* Ti2BiScBa2O9 (space group Cmmm, orthorhombic): SevenNet-0+D3(BJ) (machine-learned potential) formation energy per atom -2.9 eV per atom
* Cd2SnS2Te (space group P3m1): PET-MAD-S 1.6 (machine-learned potential) formation energy per atom -0.5 eV per atom
* Al6GaP7 (space group R3m, rhombohedral): GGA-PBEsol formation energy per atom -0.5 eV per atom
* CdHgZn2Se4 (space group Pm): SevenNet-l3i5+D3(BJ) (machine-learned potential) formation energy per atom -0.5 eV per atom